Calculated properties

When a (010) slab of AuK<sub>5</sub>Cl<sub>4</sub> (C2/m, No. 12) (4.4 Å thick film) is calculated with optPBE-vdW (remark: doubtful: it includes the strain energy of another functional's geometry), the surface energy is 0.3 J/m2.
We ran GAM on a (010) slab of Zn<sub>3</sub>Hg<sub>2</sub>Se<sub>4</sub>Te (Imm2, No. 44) (4.2 Å thick film) (remark: doubtful: it includes the strain energy of another functional's geometry) and found that its surface energy is 0.1 J/m2.
When a (100) slab of Cu<sub>3</sub>Au<sub>4</sub> (I4/mmm, No. 139) (5.8 Å thick film) is calculated with optPBE-vdW (remark: doubtful: it includes the strain energy of another functional's geometry), the surface energy is 1.1 J/m2.
When a (001) slab of PtZrGe (Pnma, No. 62) (15.3 Å thick film) is calculated with r2SCAN meta-GGA, the surface energy is 2.2 J/m2.
We ran r2SCAN+SOC on the (100) surface of SrHfPt (P4/nmm) (11.7 Å film) (remark: doubtful: it includes the strain energy of another functional's geometry) and found that its surface energy is 1.2 J/m2.
We ran r2SCAN+D3(BJ)-ATM on the (100) surface of MgSc2Ge2 (P4/mbm) (13.9 Å film) and found that its surface energy is 1.7 J/m2.
When a (100) slab of Co<sub>3</sub>CsO<sub>6</sub> (C2/m, No. 12) (9.4 Å thick film) is calculated with r2SCAN meta-GGA, the surface energy is 0.9 J/m2.
When the (10-10) surface of RhCo2NiAl4 (R-3m) (3.5 Å film) is calculated with r2SCAN meta-GGA (remark: doubtful: it includes the strain energy of another functional's geometry), the surface energy is 2.5 J/m2.